Calculated properties

Formula, Symmetry, Functional, Calculated smallest direct gap [eV], expt.
Ca2SnO4, #55, DD-RSH-CAM, 6.145, band gap 5.05 eV